wurtzite AlN (P63mc), vacancy of N next to interstitial H, charge +1, spin 1/2, about C1 symmetry, nucleus: Al with 3 N at 1.85 to 1.89 Å, 3.17 Å from the atom with the most spin by r²SCAN on HSE06 geometries (remark: this charge is never the stable one) → ²⁷Al C_Q 14.8 MHz, N↑ − N↓ in the atom's Voronoi cell 0.221 electrons
α-alumina, P dopant on an Al site (P_Al), charge -1, spin 1/2, about C3 symmetry, nucleus: Al with 6 O at 1.79 to 2.06 Å, 2.96 Å from the atom with the most spin, mean of 3 alike by PBEsol on HSE06 geometries → ²⁷Al C_Q -3.53 MHz, N↑ − N↓ in the atom's Voronoi cell 0.002 electrons